Calculated properties

Within hybrid DFT (HSE06), a (101)-oriented film of Fe₂Co₄CGe₂ (approximately 12 Å thick, {111} in cubic notation) (remark: doubtful) is found to have an E_vac − E_F of 4.36 eV.
Within N12, the (001) surface of CeRu4Sn6 (I-42m) (14.6 Å film) is found to have an E_vac − E_F of 4.33 eV.
Within hybrid DFT (HSE06), a (101)-oriented surface of HfV₂Ga₄ (I4/mmm, #139) (film thickness 12.0 Å) is found to have an E_vac − E_F of 4.63 eV.
A (112̄0)-oriented surface of BaAuGe (P6̄m2, #187) (film thickness 6.7 Å) was studied in DFT (r2SCAN), where its E_vac − E_F equals 3.07 eV.
The (100) surface of HfAu5 (C2/m) (17.6 Å film) was studied in hybrid DFT (HSE06), where its E_vac − E_F equals 4.91 eV.
The (010) surface of NbCoAl (Pnma) (3.9 Å film) was studied in HSEsol, where its E_vac − E_F equals 4.71 eV.
Within r2SCAN+D3(BJ), a 2D sheet of HfZrSeTe₃ (Cm, #8) (2-layer) is found to have an E_vac − E_F of 4.92 eV.
Within DFT (r2SCAN), a (110)-oriented surface of ordered Ta₀.₃₇₅Nb₀.₆₂₅ (P4/mmm, #123) (film thickness 6.9 Å) is found to have an E_vac − E_F of 4.69 eV.